Task: estimate the r²SCAN result for a Cd_Al center (site 1 of 5) in NbWAl10 in No. 149 (doped with 2.5% cadmium) (remark: doubtful).
Answer: density of states within about 0.4 eV of the Fermi level 0.314 states/eV per atom

Q: What does r²SCAN give for a neutral Sn vacancy (site 2 of 2) in CuSn3O4 in Pmm2 (32-atom cell)?
A: The density of states within about 0.4 eV of the Fermi level is 0.206 states/eV per atom.